Computed values

HSE06 on r2SCAN geometries gives an O atom (neighbours Zn at 1.96 Å (which has 4 O), Zn at 2.02 Å (4 O), In at 2.12 Å (3 O), Zn at 2.13 Å (4 O); 3.42 Å from the defect) at an O vacancy (charge +1; the missing O was bonded to 1 In, 1 Ga and 1 Zn; nearest metals In at 1.8 Å, Zn at 2.0 Å, Ga at 2.8 Å, In at 3.6 Å and Zn at 4.0 Å) in InGaZnO$_4$ (amorphous, low density, 4.75 g/cm³) (remark: a learned potential made the glass; this form is never the stable one in HSE06) a net s spin on the atom (in its PAW sphere) of 0.007 electrons and a net p spin on the atom (in its PAW sphere) of 0.097 electrons.